[DFT (r2SCAN)] In-Ga-O in the amorphous phase (In:Ga at. ratio 3:1), H atom (neighbours Ga at 1.56 Å (which has 3 O), In at 2.30 Å (5 O); nearest O at 2.67 and 2.69 Å) at an O vacancy holding one H (charge -1; as H on metal; the missing O was bonded to 2 In and 2 Ga; nearest metals Ga at 1.8 Å, In at 2.3 Å, In at 2.6 Å, Ga at 3.4 Å and Ga at 3.5 Å) (remark: such values missed their lab check, which had only other elements; a learned potential made the glass; the structure isn't a minimum in HSE06; it may ionize in a larger cell; metals trap two of the electrons, and in HSE06 such forms are almost never as stable as charge +1; includes a lasting rearrangement of the glass): ²H NMR quadrupolar coupling parameter C_Q = 0.080 MHz, EFG tensor asymmetry = 0.16
[LAK on r2SCAN geometries] amorphous oxide with a metal composition of In:Ga:Zn = 2:1:2, H atom (of a hydroxyl; nearest O at 0.965 and 2.69 Å; its O has Zn at 2.13 Å (which has 5 O), In at 2.21 Å (6 O), Zn at 2.21 Å (5 O)) at interstitial H (charge -1; as a hydroxyl; nearest metals In at 2.7 Å, Zn at 2.7 Å, Zn at 2.7 Å, Ga at 2.9 Å and Zn at 3.0 Å) (remark: such values missed their lab check, which had only other elements; a learned potential made the glass; metals trap two of the electrons, and in HSE06 such forms are almost never as stable as charge +1; includes a lasting rearrangement of the glass): ²H NMR quadrupolar coupling parameter C_Q = 0.311 MHz, EFG tensor asymmetry = 0.04
[DFT (r2SCAN)] In-Zn-O in the amorphous phase (In:Zn at. ratio 5:1), H atom (neighbours In at 1.73 Å (which has 6 O), In at 2.19 Å (5 O); nearest O at 2.33 and 2.50 Å) at an O vacancy with one H 2.8 Å away (charge -1; as H on metal; the missing O was bonded to 3 In; the metals nearest to the vacant site are In at 1.5 Å, In at 1.9 Å, In at 2.3 Å, In at 2.8 Å and In at 3.4 Å) (remark: such values missed their lab check, which had only other elements; a learned potential made the glass; metals trap two of the electrons, and in HSE06 such forms are almost never as stable as charge +1): ²H NMR quadrupolar coupling parameter C_Q = 0.072 MHz, EFG tensor asymmetry = 0.06
[DFT (r2SCAN)] In-Ga-O in the amorphous phase (In:Ga at. ratio 1:5), H atom (of a hydroxyl; nearest O at 0.987 and 1.71 Å; its O has Ga at 1.84 Å (which has 4 O), In at 2.15 Å (6 O)) at interstitial H (charge +1; as a hydroxyl; nearest metals Ga at 2.2 Å, Ga at 2.5 Å, In at 2.6 Å, Ga at 2.8 Å and Ga at 3.0 Å) (remark: such values missed their lab check, which had only other elements; a learned potential made the glass): ²H NMR quadrupolar coupling parameter C_Q = 0.223 MHz, EFG tensor asymmetry = 0.14
[DFT (r2SCAN)] a-Ga2O3, H atom (neighbours Ga at 1.54 Å (which has 3 O), Ga at 2.15 Å (5 O); nearest O at 2.35 and 2.38 Å) at interstitial H (charge -1; as H on metal; nearest metals Ga at 1.5 Å, Ga at 2.2 Å, Ga at 2.7 Å, Ga at 2.8 Å and Ga at 2.9 Å) (remark: such values missed their lab check, which had only other elements; a learned potential made the glass; usually not the lowest form at this charge): ²H NMR quadrupolar coupling parameter C_Q = 0.085 MHz, EFG tensor asymmetry = 0.11
[DFT (r2SCAN)] amorphous In-Ga-Zn oxide (In:Ga:Zn = 1:3:2), H atom (neighbours Ga at 1.69 Å (which has 4 O), Zn at 1.85 Å (4 O), Zn at 1.87 Å (5 O); nearest O at 2.23 and 2.33 Å) at an O vacancy with one H 3.9 Å away (charge -1; as H on metal; the missing O was bonded to 1 Ga and 3 Zn; the metals nearest to the vacant site are Ga at 1.6 Å, Zn at 1.6 Å, Ga at 2.0 Å, Ga at 3.2 Å and Ga at 3.3 Å) (remark: such values missed their lab check, which had only other elements; a learned potential made the glass; it may ionize in a larger cell; metals trap two of the electrons, and in HSE06 such forms are almost never as stable as charge +1): ²H NMR quadrupolar coupling parameter C_Q = -0.039 MHz, EFG tensor asymmetry = 0.57
[HSE06 on r2SCAN geometries] amorphous In-Ga-Zn oxide (In:Ga:Zn = 5:1:6), H atom (of a hydroxyl; nearest O at 0.972 and 2.47 Å; its O has Zn at 2.02 Å (which has 4 O), In at 2.12 Å (5 O), In at 2.37 Å (6 O); H at 1.73 Å) at two interstitial H from a split H2 (charge 0; as one H on metal and a hydroxyl; the metals nearest to either H are Zn at 1.7 Å, Zn at 1.8 Å, In at 2.7 Å, Zn at 2.7 Å and Zn at 2.7 Å) (remark: such values missed their lab check, which had only other elements; a learned potential made the glass): ²H NMR quadrupolar coupling parameter C_Q = 0.281 MHz, EFG tensor asymmetry = 0.01
[HSE06 on r2SCAN geometries] amorphous In-Zn oxide (In:Zn = 2:1), H atom (neighbours In at 1.87 Å (which has 5 O), In at 1.92 Å (4 O); nearest O at 2.59 and 2.59 Å) at interstitial H (charge -1; as H on metal; nearest metals In at 1.9 Å, In at 1.9 Å, In at 2.5 Å, In at 3.1 Å and In at 3.4 Å) (remark: such values missed their lab check, which had only other elements; a learned potential made the glass; the structure isn't a minimum in HSE06; usually not the lowest form at this charge; includes a lasting rearrangement of the glass): ²H NMR quadrupolar coupling parameter C_Q = -0.038 MHz, EFG tensor asymmetry = 0.79
[DFT (r2SCAN)] In-Zn-O in the amorphous phase (In:Zn at. ratio 1:2), H atom (of a hydroxyl; nearest O at 0.975 and 2.99 Å; its O has Zn at 2.01 Å (which has 4 O), Zn at 2.11 Å (4 O), In at 2.21 Å (6 O)) at interstitial H (charge -1; as a hydroxyl; nearest metals In at 2.4 Å, Zn at 2.5 Å, Zn at 2.5 Å, In at 2.6 Å and Zn at 3.4 Å) (remark: such values missed their lab check, which had only other elements; a learned potential made the glass; it may ionize in a larger cell; metals trap two of the electrons, and in HSE06 such forms are almost never as stable as charge +1): ²H NMR quadrupolar coupling parameter C_Q = 0.275 MHz, EFG tensor asymmetry = 0.02
[LAK on r2SCAN geometries] amorphous oxide with a metal composition of In:Ga:Zn = 3:2:1, H atom (of a hydroxyl; nearest O at 1.054 and 1.40 Å; its O has Ga at 1.86 Å (which has 5 O), Ga at 2.02 Å (5 O)) at an O vacancy with two H 2.1 and 4.1 Å away (charge +2; as one H on metal and a hydroxyl; the missing O was bonded to 1 In and 2 Ga; the metals nearest to the vacant site are Ga at 2.4 Å, In at 2.5 Å, Ga at 2.6 Å, In at 3.2 Å and In at 3.3 Å) (remark: such values missed their lab check, which had only other elements; a learned potential made the glass): ²H NMR quadrupolar coupling parameter C_Q = 0.092 MHz, EFG tensor asymmetry = 0.14
[DFT (r2SCAN)] amorphous In-Ga-Zn oxide (In:Ga:Zn = 10:1:1), H atom (of a hydroxyl; nearest O at 0.977 and 1.98 Å; its O has In at 2.14 Å (which has 5 O), In at 2.20 Å (6 O)) at interstitial H (charge +1; as a hydroxyl; nearest metals In at 2.6 Å, Ga at 2.7 Å, In at 2.7 Å, In at 3.3 Å and In at 3.4 Å) (remark: such values missed their lab check, which had only other elements; a learned potential made the glass; includes a lasting rearrangement of the glass): ²H NMR quadrupolar coupling parameter C_Q = 0.259 MHz, EFG tensor asymmetry = 0.09